{"compound": "wurtzite GaN co-doped with Ca (12.5% of cation sites) and Ge (12.5% of cation sites)", "system": "stress-free, Ga36Ca6Ge6N48 SQS supercell, one configuration", "method": "r²SCAN+rVV10", "ECN(N)": 3.6, "average length of bonds to N [Å]": 1.947}
{"compound": "rock salt-type AlN:Ga,Y (4.17% Ga, 4.17% Y, relative to all cations)", "system": "stress-free, Al44Ga2Y2N48 SQS supercell, one configuration", "method": "r²SCAN+rVV10", "ECN(N)": 5.9, "average length of bonds to N [Å]": 2.038}
{"compound": "zinc blende AlN with Mg on 37.5% of the cation sites and Mo on 12.5% of the cation sites", "system": "stress-free, one quasi-random Al24Mg18Mo6N48 cell", "method": "r²SCAN+rVV10", "ECN(N)": 3.6, "average length of bonds to N [Å]": 1.930}
{"compound": "layered hexagonal (held flat) Al0.75Sc0.25N with Ti on 8.33% of the cation sites and C on 8.33% of the anion sites", "system": "stress-free, one quasi-random Al32Sc12Ti4C4N44 cell", "method": "r²SCAN+rVV10", "ECN(N)": 4.5, "average length of bonds to N [Å]": 2.007, "ECN(C)": 4.8, "average length of bonds to C [Å]": 2.022}
{"compound": "wurtzite AlN co-doped with Sr (25% of cation sites) and Ge (25% of cation sites)", "system": "stress-free, Al24Sr12Ge12N48 SQS supercell, one configuration", "method": "r²SCAN+rVV10", "ECN(N)": 3.0, "average length of bonds to N [Å]": 1.905}
{"compound": "layered hexagonal AlN co-doped with 25 cat% Mg and 25 cat% Sn, held flat", "system": "stress-free, Al24Mg12Sn12N48 SQS supercell, one configuration", "method": "r²SCAN+rVV10", "ECN(N)": 4.3, "average length of bonds to N [Å]": 2.026}
{"compound": "layered hexagonal AlN co-doped with 12.5 cat% Zn and 12.5 cat% Ge, held flat", "system": "stress-free, Al36Zn6Ge6N48 SQS supercell, one configuration", "method": "r²SCAN+rVV10", "ECN(N)": 4.4, "average length of bonds to N [Å]": 1.947}
{"compound": "Be+Ge co-substituted AlN in the zinc blende structure (cation site fractions: Be 4.17%, Ge 4.17%)", "system": "stress-free, Al44Be2Ge2N48 SQS supercell, one configuration", "method": "r²SCAN+rVV10", "ECN(N)": 4.0, "average length of bonds to N [Å]": 1.885}